monoclinic WAgBa2O6 (#12) by DFT (r2SCAN) => mass per unit volume 7.53 g/cm3, formation energy with respect to competing phases 42 meV per atom, cohesive energy (E_coh) 5.55 eV per atom
orthorhombic ZnCuKP4 (#43) by DFT (PBE) => volume 20 Å³/atom
orthorhombic La4O4Se3 (#38) by DFT (PBE) => mass per unit volume 6.06 g/cm3, formation energy with respect to competing phases -37 meV per atom, cohesive energy (E_coh) 6.24 eV per atom; vs measured: density 6.18 g/cm³ (X-ray density)
KNbCl6 (I-4) by r²SCAN+rVV10 => mass per unit volume 2.50 g/cm3, cohesive energy (E_coh) 3.73 eV per atom